Simulation summary

gaseous [BaEt2]2 was studied in PBE0-D3(BJ), where its dipole moment equals 0.43 D, its HOMO energy equals -4.32 eV, its calculated HOMO-LUMO gap equals 3.51 eV, its zero-point energy equals 653.5 kJ/mol, its standard entropy at 298 K equals 603 J/(mol K) and its harmonic wavenumber of the strongest infrared band equals 3008 cm-1.

Within ωB97M-V without VV10//ωB97X-D3(BJ), gaseous HfCl3(Me-amd) (name: trichloro(N,N'-dimethylacetamidinato)hafnium) is found to have a dipole moment of 7.08 D.

Within scalar-relativistic r2SCAN, the helium–bromine neutral-atom pair in isolation (μ < 0 if Br is δ−, lowest-energy electronic solution found) is found to have a dipole moment (0.07 Å apart) of 1.36 D, a dipole moment (0.1 Å apart) of 1.26 D, a dipole moment (0.125 Å apart) of 1.50 D, a dipole moment (0.15 Å apart) of 1.90 D, a dipole moment (0.2 Å apart) of 2.41 D and a dipole moment (0.25 Å apart) of 2.56 D.

Within scalar-relativistic r2SCAN, the magnesium–calcium neutral-atom pair in isolation (μ < 0 if Ca is δ−, lowest-energy electronic solution found) is found to have a dipole moment (0.9 Å apart) of 2.89 D, a dipole moment (1 Å apart) of 2.62 D, a dipole moment (1.1 Å apart) of 4.16 D, a dipole moment (1.2 Å apart) of 4.41 D, a dipole moment (1.3 Å apart) of 4.51 D and a dipole moment (1.4 Å apart) of 4.66 D.

Within ωB97M-V without VV10//ωB97X-D3(BJ), gaseous Rh(C5Me5)(CO) (name: carbonyl(pentamethylcyclopentadienyl)rhodium) (remark: a ground state's spin is unsure) is found to have a dipole moment of 3.10 D.

gaseous [In(NEtMe)3]2 was studied in PBE0-D3(BJ), where its dipole moment equals 2.00 D, its HOMO energy equals -5.29 eV, its calculated HOMO-LUMO gap equals 5.01 eV, its zero-point energy equals 1739.7 kJ/mol, its standard entropy at 298 K equals 950 J/(mol K) and its harmonic wavenumber of the strongest infrared band equals 2971 cm-1.

gaseous Ga(NH2NH)(C2H5)2 was studied in ωB97X-D3(BJ), where its dipole moment equals 1.33 D.

gaseous C(OH)2 (name: dihydroxocarbon) was studied in ωB97M-V without VV10//ωB97X-D3(BJ), where its dipole moment equals 0.58 D.

gaseous SnMe3(CH2SiMe3) (name: trimethyl(trimethylsilylmethyl)tin) was studied in ωB97M-V without VV10//ωB97X-D3(BJ), where its dipole moment equals 0.15 D.

Within ωB97M-V without VV10//ωB97X-D3(BJ), gaseous H2O (name: water) is found to have a dipole moment of 1.89 D and a mean static electronic polarizability of 1.37 Å³.

an isolated pair of neutral Si and Ir atoms (lowest electronic state found, positive if the Ir end is positive) was studied in scalar-relativistic r2SCAN, where its dipole moment (2 Å apart) equals -0.19 D.

gaseous Ir(CH3O)(CO)3 was studied in ωB97X-D3(BJ), where its dipole moment equals 0.71 D.